Computed values

We ran HSE06-D3(BJ)//r2SCAN+rVV10 on the etch step ClF(g) → Cl (on the site's own Si) + F (on the site's own Si), with the surface's Si-Si (the named bond) and Si-F parted (the first reaction of ClF near the Si-Si back bond of (*Si)3SiF) on Si(111) with a full layer of F, one on each top Si atom (1.15 nm² supercell) (remark: not checked against measurements) and found that its adsorption energy before reaction (negative if bound) is -0.09 eV and its reaction energy (from the separated reactants to the product) is -3.70 eV.

When the reaction SiHCl3(g) → SiHCl2* + Cl* (dissociative adsorption) at two bonded surface atoms (bare Ge and bare Ge) on otherwise H-covered Si(110) (1.25 nm² cell) is calculated with HSE06-D3(BJ)//r2SCAN+rVV10 with a ωB97M-V cluster correction (remark: not checked against measurements), the adsorption energy before reaction (negative if bound) is -0.49 eV and the reaction energy (from the separated reactants to the product) is -1.78 eV.

We ran r2SCAN+rVV10 on the reaction O-SiMe3* + N2O → O-SiMe2(OMe)* + N2 (oxidant's insertion; following O-H* + SiMe3(NMe2) → O-SiMe3* + HNMe2; the grafted Si is bonded to one O of the surface) on α-cristobalite SiO₂(101) surface with a single-silanol density of 4.9 nm⁻² (1.63 nm² supercell) (remark: not checked against measurements) and found that its adsorption energy before reaction (negative if bound) is -0.31 eV, its reaction energy (from the separated reactants to the separated products) is -3.04 eV, its reaction energy (from the separated reactants to the separated products, at the best site found) is -3.09 eV, its reaction energy (from the separated reactants to the adsorbed products, before desorption) is -3.19 eV and its desorption energy of the gaseous product is 0.15 eV.

We ran RPBE//r2SCAN+rVV10 on the reaction SiHCl(g) → SiHCl* (addition to dangling bonds; the Si atom bridges the two sites) at two neighbouring atoms of a step's edge (bare C and bare C) on otherwise H-passivated 4H-SiC(0001) surface with bilayer-high steps (2.62 nm² supercell) (remark: not checked against measurements; one of the step's bonds has already formed) and found that its adsorption energy before reaction (negative if bound) is -2.49 eV.

When the reaction N-H* + SiH3(NiPr2) → N-SiH2(NiPr2)* + H2 (first ligand exchange) on β-Si₃N₄(0001) functionalized with 6.0 NH₂ and 6.0 NH per square nanometer (cell area 1.50 nm²) is calculated with RPBE//r2SCAN+rVV10 (remark: not checked against measurements), the adsorption energy before reaction (negative if bound) is 0.38 eV, the reaction energy (from the separated reactants to the separated products) is -0.03 eV, the reaction energy (from the separated reactants to the separated products, at the best site found) is 0.11 eV, the reaction energy (from the separated reactants to the adsorbed products, before desorption) is -0.05 eV and the desorption energy of the gaseous product is 0.02 eV.

When the reaction Al(CH3)3(g) → Al(CH3)2* + CH3* (dissociative adsorption; Al(CH3)2 goes to the N atom and CH3 to the Ga atom) at two bonded surface atoms (bare Ga and bare N) on bare GaN(112̄0) (1.14 nm² supercell) is calculated with r2SCAN+rVV10 (remark: not checked against measurements), the adsorption energy before reaction (negative if bound) is -2.74 eV and the reaction energy (from the separated reactants to the product, at the best site found) is -2.49 eV.

We ran ωB97M-V//r2SCAN+rVV10 on the ligand transfer F* + SiCl4 → Cl* + SiFCl3, which hands Cl to a top Zr atom (originally bonded to 5 F and 3 O) on fluorinated monoclinic ZrO2(-111), with 18.0 F per nm² (1.33 nm² cell) (remark: not checked against measurements; the starting site has a lower form; the surface is metastable, as it has a lower form) and found that its adsorption energy before reaction (negative if bound) is -0.49 eV, its reaction energy (from the separated reactants to the separated products) is -0.12 eV and its reaction energy (from the separated reactants to the adsorbed products, before desorption) is -0.16 eV.

We ran r2SCAN+rVV10 on the reaction O-H* + SiH(NMe2)3 → O-SiH(NMe2)2* + HNMe2 (first ligand exchange) on hydroxylated (0001) surface of α-Al₂O₃ with a bridging OH density of 15.3 nm⁻² (1.37 nm² supercell) (remark: not checked against measurements; a more strongly bound state lies off this path) and found that its adsorption energy before reaction (negative if bound) is -0.72 eV.

When the reaction SiH3CH3(g) → SiH3* + CH3* (dissociative adsorption) at two bonded surface atoms (bare Ge and bare Ge) on otherwise H-terminated Ge(110) (1.36 nm² supercell) is calculated with HSE06-D3(BJ)//r2SCAN+rVV10 (remark: not checked against measurements), the adsorption energy before reaction (negative if bound) is -0.55 eV and the reaction energy (from the separated reactants to the product) is -1.69 eV.

When the reaction O-SiH3* + H2O → O-SiH2(OH)* + H2 (co-reactant's ligand exchange; following O-H* + SiH3(NiPr2) → O-SiH3* + HNiPr2; the grafted Si is bonded to one O of the surface) on amorphous InGaZnO₄ with 6.9 OH/nm² (1.16 nm² supercell) is calculated with rev-vdW-DF2//r2SCAN+rVV10 (remark: not checked against measurements; one patch of a glass that a learned potential made), the adsorption energy before reaction (negative if bound) is -0.91 eV, the reaction energy (from the separated reactants to the separated products) is -1.07 eV, the reaction energy (from the separated reactants to the separated products, at the best site found) is -1.27 eV, the reaction energy (from the separated reactants to the adsorbed products, before desorption) is -1.12 eV and the desorption energy of the gaseous product is 0.05 eV.

When the reaction Si3H8(g) + H* → SiH3* + Si2H6(g) (exchange with a surface group; the molecule's Si atom gives one of its own H atoms to the leaving group, and takes the surface's) at a surface Si atom on H-terminated Si(001)-(2×1) with one subsurface P atom directly below the reaction site (2.36 nm² supercell) is calculated with rev-vdW-DF2//r2SCAN+rVV10 (remark: not checked against measurements), the adsorption energy before reaction (negative if bound) is -0.45 eV.

When the reaction N-H* + MoO2Cl2 → N-MoO2Cl* + HCl (first ligand exchange) on aminated monoclinic HfO2(001), with 3.8 bridging NH2 and 3.8 bridging OH per nm² (1.06 nm² supercell) is calculated with RPBE//r2SCAN+rVV10 (remark: not checked against measurements), the adsorption energy before reaction (negative if bound) is -0.05 eV, the reaction energy (from the separated reactants to the separated products) is 1.00 eV, the reaction energy (from the separated reactants to the separated products, at the best site found) is 0.91 eV, the reaction energy (from the separated reactants to the adsorbed products, before desorption) is 1.05 eV and the desorption energy of the gaseous product is -0.06 eV.